Calculated properties

- B1 TaC, +1.6% biaxial strain in the (110) plane: HSE03+SOC (remark: doubtful) total energy per atom referenced to zero strain 12.20 meV per atom
- trigonal OsV2 [P-3m1], on the lattice of Nb2Os: r2SCAN-L density of states within about 0.2 eV of the Fermi energy 0.725 states/eV per atom
- orthorhombic ordered KBr0.25Cl0.75 [Imm2]: GGA-PBEsol calculated VBM–CBM gap 4.56 eV
- tetragonal Ag2ZnSc [P4mm]: GGA-PBEsol density of states within about 0.2 eV of the Fermi energy 0.661 states/eV per atom, ⟨vF⟩ 3.854 10⁵ m/s, shear modulus (VRH average) 31.07 GPa, Hill Young's modulus EH 84.38 GPa, C11 110.0 GPa, C12 95.64 GPa
- rhombohedral Ga7P4As2Sb [R3m]: r²SCAN atomic volume 22.1 Å³/atom
- cubic InPdAgSc [F-43m]: MACE-MPA-0 (machine-learned potential) (remark: without LO-TO splitting) highest-frequency Γ mode without LO–TO splitting 178 1/cm
- trigonal K2CsBr3 [P-3m1]: GGA-PBEsol elastic-constant Debye temperature TD 145.9 K
- monoclinic Sc3Ag2LiO6 [C2/m]: AM05 (remark: doubtful) hole conductivity effective mass (directional harmonic mean) 2.485 m₀
- InAlB2Sb2P2 [Pmm2]: GGA-PBEsol (remark: doubtful: the cell and its end members may not have kept one structure) formation energy referenced to the Pmm2 phases of InAlB2P4 and InAlB2Sb4 12.25 meV per atom
- Sc3S [Cmcm]: r²SCAN formation enthalpy -1.01 eV per atom
- tetragonal PtMo2Ti3 [P4/mmm], at 4 GPa: r²SCAN lowest Γ-point phonon frequency excluding acoustic modes (imaginary reported as negative) 67.66 1/cm
- rhombohedral BiSc2KO6 [R3], at 8 GPa: TM calculated VBM–CBM gap 1.36 eV
- tetragonal BaK2S2 [I4/mmm]: PBEsol+D3(BJ) me* 0.53 m₀
- TaWNb [Amm2]: GGA-PBEsol density of states within about 0.2 eV of the Fermi energy 0.938 states/eV per atom, shear modulus (VRH average) 58.60 GPa, Hill Young's modulus EH 162.2 GPa, ħω_p (directional average) 7.630 eV, direction-averaged ρλ 5.812 10⁻¹⁶ Ω m², ν_VRH 0.384 [measured: TaWNb (bcc, Im-3m): Young's modulus 316.7 GPa (film, nanoindentation)]
- Ca2Cu [I4/mmm]: TM atomic volume 27.5 Å³/atom
- InGeO3 [P-31m]: PET-MAD-S 1.6+D3(BJ) (machine-learned potential) shear modulus (VRH average) 43.77 GPa, Hill Young's modulus EH 115.8 GPa, C11 219.0 GPa, C12 87.63 GPa, C13 66.25 GPa, C33 136.6 GPa
- monoclinic As2Se3 [P21/c], -1% uniaxial strain along [001]: r2SCAN+rVV10 calculated minimum direct energy gap 1.808 eV [measured: unstrained As2Se3 (phase not stated): smallest direct gap 2.2 eV (single crystal, optical absorption and photoconduction)]
- MgRh5 [P-62m], -1% biaxial strain in the (0001) plane: MACE-MPA-0 (machine-learned potential) lowest Γ-point phonon frequency excluding acoustic modes (imaginary reported as negative) 107.2 1/cm
- TaPt [P4/nmm]: SCAN density of states within about 0.2 eV of the Fermi energy 0.442 states/eV per atom, ⟨vF⟩ 5.563 10⁵ m/s
- TiTa [P4/mmm]: PBEsol+SOC density of states within about 0.2 eV of the Fermi energy 1.911 states/eV per atom
- tetragonal Li4Cs2Br5Cl [I-42m], at 0.5 GPa: HSE atomic volume 28.7 Å³/atom
- tetragonal Al5GaP6 [P-4m2]: DFT-LDA atomic volume 20.1 Å³/atom
- orthorhombic HfPb2OS3 [Immm]: MS1 atomic volume 22.2 Å³/atom
- orthorhombic BiLi4K2As [Pmm2]: PET-OMat-S (machine-learned potential) shear modulus (VRH average) 11.88 GPa, Hill Young's modulus EH 28.84 GPa, highest Gamma-point phonon wavenumber of the calculated cell 408.8 1/cm, formation energy referenced to the Pmmn phases of KLi2Bi and KLi2As 11.40 meV per atom, ν_VRH 0.214, longitudinal sound velocity vl (polycrystalline) 3.283 km s⁻¹